Al(CH3CH(CH2)CH3)2Cl → Al(CH3CH(CH2)CH3)Cl + CH3CH(CH2)CH3 (all species adsorbed, Al3Sc(111), Al/Sc termination) was studied in rev-vdW-DF2, where its stretched Al-C bond length in the TS geometry (bond breaking) equals 2.86 Å, its absolute value of the transition-state imaginary frequency, frozen slab equals 106 cm⁻¹, its net Bader charge of the adsorbate at the transition state equals -1.22 e and its change in forward activation energy on including zero-point energy equals -0.02 eV.
the reaction Al(CH2CHCH2)(C2H5)2* → Al(CH2CHCH2)(C2H5)* + C2H5* on Al/Co-terminated CoAl(110) was studied in rev-vdW-DF2 (remark: close to its periodic image, so may depend on the cell's size; the barrier may be far too high, as the path may not begin at the reactant's lowest pose; the path may not begin at the reactant's pose), where its stretched Al-C bond length in the TS geometry (bond breaking) equals 2.44 Å, its absolute value of the transition-state imaginary frequency, frozen slab equals 60 cm⁻¹, its net Bader charge of the adsorbate at the transition state equals -0.47 e and its change in forward activation energy on including zero-point energy equals -0.04 eV.